DFT results

Task: estimate the r2SCAN+rVV10 result for a C atom (bonded to 3 H and O; C-O 1.48 Å) of intact adsorbed SiPh(OMe)3 on SiO2 (amorphous, dried, strained and exposed Si, free OH: 1.4/nm²) (surface concentration Γ = 0.69 nm⁻²) (remark: one small patch, and a learned potential made the glass; the surface is metastable, as it has a lower form; at best metastable, as a reacted form is lower).
Answer: d_min(C–H) 1.08 Å, maximum bond distance r_max(C–H) 1.09 Å and height relative to the topmost heavy atom of the surface before adsorption 0.8 Å

Task: estimate the r2SCAN+rVV10 result for a C atom (bonded to 2 H, O and C; one of 4 alike) of intact adsorbed Hf(OEt)4 on a-Al2O3 with OH coverage of 7.2 nm⁻² (surface concentration Γ = 0.45 nm⁻²) (remark: one small patch, and a learned potential made the glass; the surface is metastable, as it has a lower form; a bond of the surface opens).
Answer: d_min(C–H) 1.10 Å, maximum bond distance r_max(C–H) 1.11 Å, carbon–oxygen bond length 1.39 Å, length of the C–C bond 1.52 Å and height relative to the topmost heavy atom of the surface before adsorption 2.2 Å

Task: estimate the r2SCAN+rVV10 result for a C atom (bonded to 3 H and N; C-N 1.46 Å; one of 7 alike) of intact adsorbed Ti(NMe2)4 on bare monoclinic-phase ZrO2 (-111) substrate (surface concentration Γ = 0.75 nm⁻²).
Answer: d_min(C–H) 1.09 Å, maximum bond distance r_max(C–H) 1.10 Å and height relative to the topmost heavy atom of the surface before adsorption 2.1 Å

Task: estimate the r2SCAN+rVV10 result for a C atom (bonded to 3 H and N; one of 4 alike) of intact adsorbed W(NtBu)2(NMe2)2 on clean Mo(110) (surface concentration Γ = 0.65 nm⁻²) (remark: partly dissociated, with a bond stretched by over 18%; at best metastable, as a reacted form is lower).
Answer: d_min(C–H) 1.09 Å, maximum bond distance r_max(C–H) 1.11 Å, carbon–nitrogen bond length 1.46 Å and height relative to the topmost heavy atom of the surface before adsorption 2.9 Å

Q: What does r2SCAN+rVV10 give for a C atom (in C10H24N3W; bonded to 3 H and C; one of 6 alike) of reacted W(NtBu)2(NMe2)2 (split into C10H24N3W (on Al and N) and C2H6N (on Al)) on pristine AlN(10-10) (surface concentration Γ = 0.59 nm⁻²) (remark: other products may be lower)?
A: The d_min(C–H) is 1.08 Å, the maximum bond distance r_max(C–H) is 1.09 Å, the length of the C–C bond is 1.53 Å and the height relative to the topmost heavy atom of the surface before adsorption is 4.8 Å.

Q: What does r2SCAN+rVV10 give for a C atom (in C8H24N4Ta; bonded to 3 H and N; one of 8 alike) of the adsorbed product of the step Ta(NMe2)5 → Ta(NMe2)4* + NMe2* on bare monoclinic-phase HfO2 (-111) substrate (surface concentration Γ = 0.76 nm⁻²) (remark: the product may have lower forms)?
A: The d_min(C–H) is 1.09 Å, the maximum bond distance r_max(C–H) is 1.10 Å, the carbon–nitrogen bond length is 1.47 Å and the height relative to the topmost heavy atom of the surface before adsorption is 2.0 Å.